Task: estimate the DFT (r2SCAN) result for Cr_Al at the (112) APB in NiAl intermetallic (space group Pm-3m, cubic) (R = 1/2[11-1]) (remark: this method probably overstates the magnetism).
Answer: magnetic moment of the chromium atom on the lattice site closest to the fault 3.11 μB and local magnetic moment on Cr in the bulk-like region away from the fault 3.04 μB

Q: What does harmonic transition-state theory on r²SCAN+rVV10//rev-vdW-DF2 give for the reaction Al(CH3)2ClI* + TiI3* → Ti(CH3)I3* + Al(CH3)ClI* on the Al-terminated Al3Ti(110) surface (remark: the same calculation in rev-vdW-DF2 missed its lab check on barriers; may include the slab's own magnetism; only an estimate, as no saddle converged)?
A: The 200 °C forward rate constant per site at unit coverages, log10(k/s⁻¹) is 1.5, the 300 °C forward rate constant per site at unit coverages, log10(k/s⁻¹) is 3.2, the 400 °C forward rate constant per site at unit coverages, log10(k/s⁻¹) is 4.4 and the log10 of the site-normalized backward rate constant in s⁻¹ at unit coverages, 300 °C is -0.2.

Q: What does DFT (PBEsol) give for antipolar ZrO2 (orthorhombic, Pbca, No. 61) with an overall Ge cation-site occupancy of 12.5% and dopants filling consecutive cation planes in sequence parallel to the polar phase's ac plane (supercell of Zr28Ge4O64, σij = 0 for all components) (remark: not checked against measurements)?
A: The shortest lattice parameter of the pseudocubic cell is 4.995 Å, the bpc (apc ≤ bpc ≤ cpc) is 5.052 Å and the largest of the three pseudocubic cell lengths is 5.215 Å.

Q: What does optB88-vdW on rev-vdW-DF2 geometries give for an ordered monolayer of the silanetriol C8H20O3Si (O-H* + R-Si(OH)3 → O-Si(OH)2R* + H2O, R = octyl) on α-cristobalite SiO2(101) (4.9 single silanols/nm²) (packing density 2.45 molecules/nm², 1 per supercell) (remark: not checked against measurements; the silanes aren't cross-linked)?
A: The reaction energy per molecule relative to the uncoated surface and gas-phase molecules (negative = favorable) is -1.71 eV.

Task: estimate the ωB97M-V without VV10//ωB97X-D3(BJ) result for gaseous Y(SH)2 (name: bis(sulfanyl)yttrium).
Answer: dipole moment 3.25 D

Q: What does PBE0-D3(BJ) on r²SCAN+rVV10 geometries give for one CO2 molecule in Si27C18O45H54 supercell representing low-k OSG (SiCOH) with 2 terminal methyls per 3 Si (at the limiting aperture of a single model cell, centered 1.68 Å from the closest atom of the undeformed glass, with a nearest contact of 2.33 Å from diffusant O to network H) (remark: not checked against measurements; the glass is a bond-switching model)?
A: The energy barrier for permeation from the gas phase to the highest saddle point on the most favourable path through the glass is 0.12 eV and the percolation barrier for diffusion through the glass, measured from the deepest site is 0.47 eV.

Task: estimate the LAK on r²SCAN geometries result for a Zn atom (bonded to 4 O; 3.68 Å from the defect) at interstitial H (charge +1; as a hydroxyl; nearest metals Ga at 2.4 Å, In at 2.5 Å, In at 2.7 Å, In at 2.9 Å and In at 3.0 Å) in InGaZnO4 in the amorphous phase (remark: such values missed their lab check; a learned potential made the glass).
Answer: ⁶⁷Zn NQCC (C_Q) 34.6 MHz

Task: estimate the harmonic transition-state theory on RPBE//rev-vdW-DF2 result for CH3CH2CH2CH_ad → CH3CH2CH2C_ad + H_ad on Al-terminated γ-TiAl (110).
Answer: log10 of the forward rate constant in s⁻¹ at 200 °C 9.5, log10 of the forward rate constant in s⁻¹ at 300 °C 10.2, log10 of the forward rate constant in s⁻¹ at 400 °C 10.6 and log10 of the site-normalized backward rate constant in s⁻¹ at unit coverages, 300 °C 6.2

Task: estimate the RPBE on rescaled r²SCAN geometries result for the Ru-O pair (Ru on Cu's site and interstitial O) in Cu (space group Fm-3m) (108-site supercell) (remark: not checked against measurements; only an order of magnitude, with no vibrational entropy).
Answer: base-10 logarithm of the mass-action constant for pair formation at 100 °C (dilute solution, concentrations per host atom) 1.7 and base-10 logarithm of the mass-action constant for pair formation at 400 °C (dilute solution, concentrations per host atom) 1.6

Task: estimate the optB88-vdW on rev-vdW-DF2 geometries result for an ordered monolayer of the amine C4H11N (R-NH2 → RNH2*, R = butyl) on WO3(001) (monoclinic, clean surface) (packing density 1.84 molecules/nm², 1 per supercell) (remark: not checked against measurements).
Answer: reaction energy per molecule relative to the uncoated surface and gas-phase molecules (negative = favorable) -1.98 eV

Q: What does DFT (PBEsol) give for magnesium oxide (MgO) (space group Fm-3m, cubic) (under (001)[110] shear, all other stress components relaxed) (remark: not checked against measurements)?
A: The engineering shear strain γm corresponding to the stress maximum is 24.5 %.

Q: What does hybrid DFT (HSE06) give for a gallium-vacancy complex in Si (spin magnetic moments of 1 and 2 μB in charge states 0 and -1, respectively) (remark: the spin is unsure; such energies were too low in their lab check)?
A: The classical (Franck-Condon) emission energy for radiative electron capture at charge 0 is 0.27 eV, the vertical photoionization energy for electron emission from charge state -1 is 0.64 eV, the vertical emission energy for recombination of a valence band hole with the defect in charge state -1 is 0.49 eV and the optical ionization energy (vertical) for hole detrapping from charge 0 is 0.87 eV.

Q: What does r²SCAN ΔSCF give for a rhenium substitutional on tin in tetragonal rutile SnO2 (charge +3, atom: Sn with 6 O at 2.02 to 2.23 Å, 3.2 Å from the defect) (remark: such values missed their lab check, which had only other elements)?
A: The initial-state contribution to the Sn 3d core-level shift relative to the perfect crystal is 1.52 eV.

Q: What does r²SCAN-D4//PBE0-D3(BJ) give for the gas-phase reaction HfCl3(NHiPr) → HfCl3 + NHiPr (remark: not checked against measurements)?
A: The bond dissociation enthalpy, ΔH_298 is 412.0 kJ/mol.

Task: estimate the transition-state theory on rev-vdW-DF2//r²SCAN+rVV10 (no better than guessing on published processes) result for the initial uptake of Mo(CO)6 after the inhibitor butanal (100 Pa; a full layer wherever it stays) on bare Mo(110) versus amorphous Si3N4 with 4.3 NH2 and 4.3 NH per nm² (precursor at 10 Pa) (remark: this method missed its lab check on sticking probabilities; first steps on ideal surfaces, not a film's selectivity; one patch of a glass that a learned potential made; the slab has a lower form; this approach missed its lab check on selectivity; uptake on Mo(110) may be too low).
Answer: log10 of the ratio of the uptake rate on Mo(110) to that on Si3N4 at 150 °C -38.5, log10 of the ratio of the uptake rate on Mo(110) to that on Si3N4 at 250 °C -31.7 and log10 of the ratio of the uptake rate on Mo(110) to that on Si3N4 at 350 °C -27.2

Q: What does hybrid DFT (HSE06) give for a magnesium substitutional on aluminum paired with hydrogen in an interstitial position in α-Al2O3 (space group R-3c, rhombohedral) (charge +2, spin 1, about C1 symmetry, nucleus: O with 3 Al at 1.88 to 2.00 Å, 2.72 Å from the atom with the most spin)?
A: The atomic p spin population ρp (PAW sphere) is 0.633 electrons.

Q: What does r²SCAN+rVV10 give for a free-standing (110) film of 3 cation layers cut from zinc blende (F-43m) AlN (hkl relative to a 4.4 Å × 4.4 Å × 4.4 Å cell, unpassivated) (remark: not checked against measurements; the k-mesh can miss a band edge)?
A: The electron affinity measured from the bulk EC to the mean of the two surface vacuum levels is 2.40 eV.

Q: What does r²SCAN+rVV10 give for the reaction Si-CH3 + HCl → Si-Cl + CH4 of one molecule with one Si-CH3 bond in organosilicate glass (SiCOH) with one methyl group to three Si (modelled as Si30C10O55H30) (at one 1.84 Å bond picked for a low transition state, with the attacked Si bonded to 3 O and 1 C, and the leaving C to 3 H and 1 Si at angles of 110°, 111° and 112° to the bond, at the transition state) (remark: the glass is a bond-switching model)?
A: The q_Bader(attacked Si) is 3.17 e, the leaving C Bader charge is -0.56 e, the atoms-in-molecules (AIM) net charge of the molecule's chlorine is -0.69 e and the AIM charge on the hydrogen atom being transferred is 0.16 e.

Q: What does r²SCAN+rVV10 give for rock salt ZnO with Ti on 2.08% of the cation sites and compensating vacancies on 2.08% of the cation sites (stress-free, one quasi-random Zn46TiO48 cell)?
A: The volume per cation site is 19.24 Å³.

Task: estimate the optB88-vdW//rev-vdW-DF2 result for CCCC on Rh(111) (remark: the same calculation in rev-vdW-DF2 missed its lab check).
Answer: formation energy ΔEf with respect to gaseous CH4 and H2 7.02 eV

Task: estimate the hybrid DFT (HSE06) result for wurtzite AlN:Y with 16.7% cation substitution and Y columns running along the c axis (supercell of Al40Y8N48, σij = 0 for all components) (remark: the same calculation in r2SCAN+rVV10 missed its lab check).
Answer: high-frequency dielectric constant perpendicular to the c axis 4.57 and out-of-plane optical dielectric constant (parallel to c) 4.61

Q: What does r²SCAN+rVV10 give for a supported Co_2 cluster on bare θ-TaN(0001), Ta-terminated (lowest-lying isomer found, unreacted with the support) (remark: this method missed its lab check; the program warned about an electronic state; the slab's magnetism may be an artefact; its magnetic state differs between methods)?
A: The binding energy per atom relative to isolated adatoms (positive = bound) is -0.05 eV, the energy to remove one atom from the cluster as an isolated adatom is -0.10 eV and the per-atom atomization energy of the supported cluster, to free atoms and the bare surface is 4.74 eV.

Task: estimate the r²SCAN with semicore states result for the 48 In atoms in indium zinc oxide (amorphous, 2 In per 1 Zn) (non-defective cell, melt-quench realization 2) (remark: such values missed their lab check, which had only other elements; a learned potential made the glass).
Answer: site-averaged absolute value of C_Q for ¹¹⁵In (all In sites) 206 MHz, mean absolute ¹¹⁵In quadrupolar coupling constant C_Q over the 20 sites coordinated by 5 O atoms 205 MHz and mean absolute ¹¹⁵In quadrupolar coupling constant C_Q over the 27 sites coordinated by 6 O atoms 206 MHz

Task: estimate the r²SCAN-D4//ωB97X-D3(BJ) result for the gas-phase dissociative electron attachment e⁻ + P(vinyl)3 → P(vinyl)2⁻ + C2H3 (remark: not checked against measurements).
Answer: thermodynamic energy threshold E_thr at 0 K 1.45 eV